According to TASK on r2SCAN geometries, heavily doped AlAs (F-43m) with 1.56% substitution of As by S ([S] = 3.4×10²⁰ cm⁻³) (neutral dopants arranged periodically, fixed undoped r2SCAN cell, without spin-orbit interaction) (remark: not checked against measurements) has a doping-induced valence band edge shift (aligned at the host cores) of -0.021 eV, a fraction of spectral weight preserved at the valence band edge of 97 %, a sulfur character of the valence band edge of 0.2 %, an EC(doped) − EC(undoped) with the host cores aligned of -0.052 eV, a spectral weight retained by the conduction band edge of 98 % and a S character at the bottom of the conduction band of 1.9 %.
At the TASK on r2SCAN geometries level, bulk BAs (F-43m) in which O substitutes for 3.12% of the As (N_O = 1.1×10²¹ cm⁻³) (periodically repeated neutral impurities of C2v symmetry, r2SCAN lattice of the pure host, spin-orbit coupling not included) (remark: not checked against measurements; another form is close in energy, and other methods may prefer it) shows a doping-induced valence band edge shift (aligned at the host cores) of -0.122 eV, a fraction of spectral weight preserved at the valence band edge of 72 %, an oxygen character of the valence band edge of 2.3 %, a VB edge exchange splitting (minority spin minus majority spin) of -0.014 eV, an EC(doped) − EC(undoped) with the host cores aligned of 0.054 eV and a spectral weight retained by the conduction band edge of 60 %.
At the r2SCAN level, bulk AlAs (F-43m) in which Ge substitutes for 6.25% of the Al (N_Ge = 1.4×10²¹ cm⁻³) (neutral dopants arranged periodically, fixed undoped r2SCAN cell, without spin-orbit interaction) (remark: not checked against measurements; its carriers are neither clearly free nor bound) shows a doping-induced valence band edge shift (aligned at the host cores) of -0.034 eV, a fraction of spectral weight preserved at the valence band edge of 99 %, a germanium character of the valence band edge of 1.4 %, a VB edge exchange splitting (minority spin minus majority spin) of 0.020 eV, an EC(doped) − EC(undoped) with the host cores aligned of -0.043 eV and a spectral weight retained by the conduction band edge of 99 %.